Calculations on NiAgCu₅(112̄0) surface in R3m (6.5 Å film) with r²SCAN+rVV10 yield a net magnetic moment of 0.09 μB/atom.
With WC, we obtain for a slab model of the (001) surface of CeSbTe (about 9 Å thick) a net magnetic moment of 0.20 μB/atom.
Calculations on GdCu2 in Fd-3m with r2SCAN yield a net magnetic moment of 2.57 μB/atom.
Calculations on Sr₂Ag₂NiO₂Se₂ in I4/mmm with HSE06 yield a net magnetic moment of 0.22 μB/atom.
Calculations on the (11-20) surface of BaOsF6 in R-3m (11.3 Å film) with r²SCAN+rVV10 yield a net magnetic moment of 0.25 μB/atom.
Calculations on MnCo₄Ni₈(100) surface in C2/m (3.9 Å film) with HSE06 yield a net magnetic moment of 1.51 μB/atom.
Calculations on La₂CoRhO₆(112̄0) surface in R3̄ (11.2 Å film) with PBEsol yield a net magnetic moment of 0.30 μB/atom.
Calculations on CaCoSb2 in P4/nmm with r²SCAN+rVV10 yield a net magnetic moment of 0.25 μB/atom.
With PBEsol, we obtain for RhPt₂Zn(100) surface in I4/mmm (7.7 Å film) a net magnetic moment of 0.00 μB/atom.
Calculations on CeAgGe(112̄0) surface in P6₃mc (9.0 Å film) with mBEEF (remark: doubtful) yield a net magnetic moment of 0.35 μB/atom.
With PBEsol, we obtain for LaVOSe₂(010) surface in C2/m (5.8 Å film) a net magnetic moment of 0.27 μB/atom.
With PBEsol+SOC, we obtain for Fe₂CoB₂ in P4/mbm a net magnetic moment of 0.84 μB/atom.
Calculations on ScMnGe(101̄0) surface in P6̄2m (16.9 Å film) with PBEsol yield a net magnetic moment of 0.76 μB/atom.
Calculations on RuCoNi₂(112̄0) surface in P6̄m2 (3.8 Å film) with HSE06 (remark: doubtful: the run may have ended in a false, metastable or unconverged electronic or spin state) yield a net magnetic moment of 1.46 μB/atom.
With r²SCAN+rVV10, we obtain for a free-standing 2D crystal of MnS₆F₂ in C2/m (1 layer) (remark: not the ground state) a net magnetic moment of 0.56 μB/atom.
Calculations on Ti2MnTe6 in C2/m with LDA yield a net magnetic moment of 0.36 μB/atom.
Calculations on MnPdPt₃Zn₃ in Pmmm with LDA yield a net magnetic moment of 0.55 μB/atom.
With HSE06, we obtain for CoAg3Cu2 in C2/m a net magnetic moment of 0.33 μB/atom.
With r2SCAN, we obtain for HCoO₂(112̄0) surface in R3̄m (11.4 Å film) a net magnetic moment of 0.25 μB/atom.
With HSE06+D3(BJ), we obtain for PtSnV₂Se₈ in C2/m a net magnetic moment of 0.22 μB/atom.
With PBEsol+SOC, we obtain for CsUHfTe₅ in Pmma a net magnetic moment of 0.18 μB/atom.
With LDA, we obtain for Mn2CoZn in F-43m a net magnetic moment of 1.71 μB/atom.
With HSE06, we obtain for the (100) surface of CrRh2Co in I4/mmm (5.6 Å film) a net magnetic moment of 1.66 μB/atom.
With HSE06, we obtain for the (001) surface of PuSi in Pnma (11.2 Å film) a net magnetic moment of 2.95 μB/atom.
With LDA+U, we obtain for NiTi₂O₅(001) surface in Cmcm (14.8 Å film) a net magnetic moment of 0.25 μB/atom.
Calculations on the (010) surface of KSr2RuO5 in Immm (12.2 Å film) with HSE06 (remark: not the ground state) yield a net magnetic moment of 0.33 μB/atom.
Calculations on SmRh₂B₂C in I4/mmm with PBEsol yield a net magnetic moment of 0.87 μB/atom.
Calculations on the (110) surface of TiRuCoGe in F-43m (8.4 Å film) with WC yield a net magnetic moment of 0.00 μB/atom.
Calculations on Fe₄Pt₃Pd₂ in C2/m with PBEsol yield a net magnetic moment of 1.51 μB/atom.
With r2SCAN, we obtain for MnNi₃(100) surface in I4/mmm (7.0 Å film) a net magnetic moment of 1.53 μB/atom.
With HSE06, we obtain for BaSr₂Mn₂Si₄O₁₄ in C2 a net magnetic moment of 0.35 μB/atom.
Calculations on IrNi₅CuAu in Immm with LDA (remark: doubtful: the smearing may have much effect on the result) yield a net magnetic moment of 0.05 μB/atom.